{"formula": "NbAs", "sg": "I41md", "case": "free-standing 0.52 nm thick (100) film, 3 atomic layers", "xc": "PBEsol on rescaled r2SCAN geometries", "Fermi-level DOS per atom [states/(eV atom)]": 0.945}
{"formula": "cubic NiAl", "sg": "Pm-3m, #221", "case": "freestanding [111]-oriented nanowire, 1.07 nm in diameter,, 38 atoms per unit cell, composition Al19Ni19", "xc": "DFT (r2SCAN)", "Fermi-level DOS per atom [states/(eV atom)]": 0.366}
{"formula": "RuAl", "sg": "Pm-3m", "case": "free-standing 1.05 nm thick (110) film, 5 atomic layers, with 7.9 N atoms/nm² adsorbed in an ordered layer on the top face", "xc": "DFT (r2SCAN)", "remark": "magnetic here, unlike the bulk, perhaps spuriously; functionals differ widely on its moments", "N(EF) per atom of the conductor [states/(eV atom)]": 0.775}
{"formula": "cubic IrAl", "sg": "Pm-3m, #221", "case": "freestanding [110]-oriented nanowire, 1.53 nm in diameter,, 58 atoms per unit cell, composition Al29Ir29", "xc": "PBEsol + non-self-consistent spin-orbit coupling on rescaled r2SCAN geometries", "remark": "functionals differ widely on its moments; its moments gain little, and may vanish with more k-points", "Fermi-level DOS per atom [states/(eV atom)]": 0.541}
{"formula": "cubic CoSi2", "sg": "Fm-3m, #225", "case": "isolated 0.61 nm thick (111) slab, atomic layers: 6, termination: Si on Co (both surfaces), as-cut outer layer spacing: 0.77 Å, adsorbate: H (ordered, top surface), coverage: 8.2 atoms/nm²", "xc": "DFT (r2SCAN)", "N(EF) per atom of the conductor [states/(eV atom)]": 0.221}
{"formula": "cubic Rh", "sg": "Fm-3m, #225", "case": "isolated 0.67 nm thick (110) slab, 5-layer slab", "xc": "RPBE on rescaled r2SCAN geometries", "remark": "functionals differ widely on its moments", "Fermi-level DOS per atom [states/(eV atom)]": 2.05}
{"formula": "Cu", "sg": "Fm-3m", "case": "free-standing 0.72 nm thick (100) film, 4 atomic layers, with 7.8 N atoms/nm² adsorbed in an ordered layer on the top face", "xc": "DFT (r2SCAN)", "remark": "the adsorbed layer is unstable against desorbing as molecules", "N(EF) per atom of the conductor [states/(eV atom)]": 0.281}
{"formula": "TiAl", "sg": "P4/mmm", "case": "antisite disorder, long-range order parameter 0.75, where 1 is ordered and 0 random", "xc": "LDA on PBEsol geometries", "Fermi-level DOS per atom [states/(eV atom)]": 0.88, "E − E_perfect per atom [eV atom⁻¹]": 0.060}
{"formula": "hexagonal Ru", "sg": "P63/mmc, #194", "case": "isolated 0.64 nm thick (0001) slab, 3 layers of atoms, upper face decorated with ordered oxygen adatoms at an areal density of 7.9 nm⁻²", "xc": "PBEsol on rescaled r2SCAN geometries", "N(EF) per atom of the conductor [states/(eV atom)]": 1.02}
{"formula": "cubic Nb", "sg": "Im-3m, #229", "case": "isolated 3.05 nm thick (110) slab, 13-layer slab", "xc": "PBEsol + non-self-consistent spin-orbit coupling on rescaled r2SCAN geometries", "Fermi-level DOS per atom [states/(eV atom)]": 1.40}
{"formula": "a-Ir35Al65", "case": "melt-and-quench method", "xc": "r2SCAN on PBEsol geometries", "remark": "a learned potential made the glass", "g(EF) [states/(eV atom)]": 0.29}
{"formula": "a-Ta54Al36C10", "case": "melt-and-quench method", "xc": "LDA on PBEsol geometries", "remark": "a learned potential made the glass", "g(EF) [states/(eV atom)]": 0.55}